Computed values

Calculations on WTeO₆ (space group Cmmm) with DFT (r2SCAN) yield a CBM effective mass of 0.38 m0.
With HSE06+D3(BJ), we obtain for C₆F₄Br₂ (space group P2₁/c) (on the lattice of C6F4I2) a CBM effective mass of 0.65 m0.
With hybrid DFT (HSE06), we obtain for Ba₂Al₃InO₈ (space group P3) a CBM effective mass of 0.47 m0.
Calculations on TiSiO₄ (space group I4̄m2) with MS0 (remark: doubtful) yield a CBM effective mass of 1.17 m0.
Calculations on Cd₂Zn₄S₂TeSe₃ (space group Cm) (-2% uniaxial strain along [001]) with DFT (PBEsol) yield a CBM effective mass of 0.09 m0.
Calculations on In2Si2O7 (space group C2/m) with DFT (r2SCAN) yield a CBM effective mass of 0.38 m0.
With DFT (LDA), we obtain for Cu2CdSiS2Se2 (space group Fmm2) a CBM effective mass of 0.12 m0.
Calculations on Sr₂Sc₂O₅ (space group P4/mmm) (-3% uniaxial strain along [100], other dimensions held) with DFT (PBEsol) yield a CBM effective mass of 0.73 m0.